PBEsol gives GaScO₃ (R32) (using the InGaO₃ cell parameters) an average nearest-neighbor distance of 2.029 Å and a mean Sc-site bond distance (CN = 6) of 2.140 Å. PBE predicts that Mo₆TaTi (P4/mmm) (uniaxial [100] strain of +3%, laterally clamped) has an average nearest-neighbor distance of 2.749 Å, a minimum distance from Ti to its nearest neighbors of 2.745 Å and a first-shell Ti bond distance (max.) of 2.803 Å. PBEsol gives Al₂MgO₄ (Fd3̄m) (using the MgRh₂O₄ cell parameters) an average nearest-neighbor distance of 2.018 Å and a mean Al-site bond distance (CN = 6) of 2.009 Å. PBE gives Sn₂Fe₃Mn₃ (P6̄m2) (under biaxial strain of +3% in the (0001) plane, other dimensions fixed) (remark: doubtful: the cell may not be fully relaxed) an average nearest-neighbor distance of 2.593 Å, a minimum distance from Sn to its nearest neighbors of 2.746 Å and a first-shell Sn bond distance (max.) of 2.829 Å. PBE gives TaAlBa₂O₆ (P4/mmm) (using the Ba₂TiTaO₆ cell parameters) an average nearest-neighbor distance of 2.166 Å and a mean Al-site bond distance (CN = 6) of 2.055 Å. PBEsol gives Li2SnN2 (P-3m1) (+3.38% shear strain between [0001] and [1-100]) an average nearest-neighbor distance of 2.078 Å, a minimum distance from Sn to its nearest neighbors of 2.237 Å and a first-shell Sn bond distance (max.) of 2.273 Å. r²SCAN predicts that Mg₂CaSb₂ (P3̄m1) (using the CaMg₂Bi₂ cell parameters) has an average nearest-neighbor distance of 2.983 Å and a mean Sb-site bond distance (CN = 7) of 3.094 Å. PBEsol predicts that As₂S₂Te (I4₁md) (using the Ga₂S₂Te cell parameters) has an average nearest-neighbor distance of 2.522 Å and a mean As-site bond distance (CN = 4) of 2.593 Å. rVV10 gives an atomically thin sheet of GeSb₂S₂Te₂ (biaxially strained in plane by -0.8%) an average nearest-neighbor distance of 2.827 Å, a vertical distance between the top and bottom atoms of 11.04 Å, a minimum distance from Sb to its nearest neighbors of 2.716 Å and a first-shell Sb bond distance (max.) of 3.199 Å. PBEsol predicts that AgNaB₂S₄ (I422) (using the NaAgB₂Se₄ cell parameters) has an average nearest-neighbor distance of 2.183 Å and a mean S-site bond distance (CN = 2) of 1.980 Å. PBE+D3(BJ) predicts that Al₄Se₃S (P3m1) (under biaxial strain of +3% in the (0001) plane, other dimensions fixed) has an average nearest-neighbor distance of 2.451 Å, a minimum distance from S to its nearest neighbors of 2.388 Å and a first-shell S bond distance (max.) of 2.388 Å. PBE gives Al₃As₂Sb (I4̄m2) (under biaxial strain of +2% in the (001) plane, other dimensions fixed) an average nearest-neighbor distance of 2.566 Å, a minimum distance from Sb to its nearest neighbors of 2.676 Å and a first-shell Sb bond distance (max.) of 2.676 Å.